At the r²SCAN+rVV10 with HSE06 band edges level, the R-3m NaScO2 (0001)/P6_3/mmc WS2 (0001) heterojunction shows a valence-band offset (NaScO2 minus WS2) of 0.497 eV and a conduction-band offset (NaScO2 minus WS2) of 4.78 eV.
At the r²SCAN+rVV10 level, R-3m CsICl2 (01-12) covered by Pmmn CuTe (001) shows a shortest distance across the interface of 3.58 Å and an interface dipole potential step ΔV of -0.149 eV.
According to r²SCAN+rVV10 with HSE06 band edges, In2Se3-tet on ZrNI (remark: this method failed a lab check: barrier for holes) has a valence-band offset (ZrNI minus In2Se3-tet) of 0.0948 eV.
At the r²SCAN+rVV10 with HSE06 band edges level, a vertical PtS2/MoTeS heterostructure of monolayers (remark: this method failed a lab check: barrier for holes) shows a valence-band offset (MoTeS minus PtS2) of 0.684 eV.
According to r²SCAN+rVV10 with HSE06 band edges, the I-42d ZnCN2 (110)/Fd-3m Ge (110) heterojunction has a valence-band offset (ZnCN2 minus Ge) of -2.30 eV and a conduction-band offset (ZnCN2 minus Ge) of 1.94 eV.
According to r²SCAN+rVV10, R-3m RbSmS2 (0001) covered by I4/mcm Hf2Si (211) (remark: this method failed a lab check: work of separation) has an ideal work of separation of 0.271 J m-2.
At the r²SCAN+rVV10 with HSE06 band edges level, F-43m CdSe(110) on I-42d CdSnP2(101) shows a valence-band offset (CdSe minus CdSnP2) of -0.257 eV and a conduction-band offset (CdSe minus CdSnP2) of -0.0661 eV.
At the r²SCAN+rVV10 level, I41/amd Mo2N(001) on C2/m Ga2O3(100) (remark: this method failed a lab check: work of separation) shows an ideal work of separation of 2.24 J m-2.
At the r²SCAN+rVV10 with HSE06 band edges level, the R-3m RbHoSe2 (10-14)/R3m RbIO3 (11-20) heterojunction (remark: 4f levels left out) shows a valence-band offset (RbHoSe2 minus RbIO3) of 2.17 eV and a conduction-band offset (RbHoSe2 minus RbIO3) of 1.15 eV.
According to r²SCAN+rVV10 with HSE06 band edges, the R-3m KBiS2 (10-14)/Pm-3m BaSnO3 (110) heterojunction has a valence-band offset (KBiS2 minus BaSnO3) of 2.20 eV and a conduction-band offset (KBiS2 minus BaSnO3) of 1.30 eV.
At the r²SCAN+rVV10 level, I4/mmm TiH2(101) on I-42d ZnGeP2(101) (remark: this method failed a lab check: work of separation) shows an ideal work of separation of 1.29 J m-2.
According to r²SCAN+rVV10 with HSE06 band edges, the P-3m1 La2O3 (0001)/P4_12_12 TeO2 (110) heterojunction has a valence-band offset (La2O3 minus TeO2) of -0.419 eV and a conduction-band offset (La2O3 minus TeO2) of 0.730 eV.